{"formula": "tetragonal SrAuCuSi2", "sg": "I-4m2", "case": "zinc-for-copper substitution, sublattice concentration 1/5", "xc": "DFT (LDA)", "remark": "doubtful: it includes the strain energy of another functional's geometry", "substitution energy [eV]": -0.1}
{"formula": "cubic Ti3HfCN3", "sg": "Pm-3m", "case": "neutral nitrogen-on-carbon antisite defect, 32-atom supercell", "xc": "DFT (r2SCAN)", "density of states within about 0.4 eV of the Fermi level [states/eV per atom]": 0.383}
{"formula": "monoclinic Si2CGe", "sg": "C2", "case": "(100) slab, 6.9-Å-thick slab", "xc": "hybrid DFT (HSE06)", "calculated smallest direct gap [eV]": 1.297}
{"formula": "HgZn3STe3", "sg": "P3m1", "case": "neutral Zn vacancy (next to 4 Te), 32-atom cell, from the pure elements", "xc": "r2SCAN+SOC", "remark": "doubtful: it includes the strain energy of another functional's geometry", "formation energy [eV]": 1.7}